Computed values

Compound  System  Functional  Remark  Intensity-weighted average harmonic wavenumber [cm-1]  ω_harm (D in place of H) [cm-1]
a-SiO2 terminated by OH at an areal density of 4.1 nm⁻²  band of the bend of CH bonded to two C and Ru (the 3rd highest in wavenumber of 3 such; 5 modes per cell) at the reacting site before the step O-H* + O-Ru(EtCp)* → (O)2Ru* + EtCpH (earlier: Ru(EtCp)(dmpd) binds at O-H and loses dmpd as Hdmpd; dmpd = 2,4-dimethylpentadienyl), simulation cell of 1.5 nm²  r2SCAN+rVV10  such values missed their lab check in r2SCAN+rVV10; one small patch, and a learned potential made the glass  864  683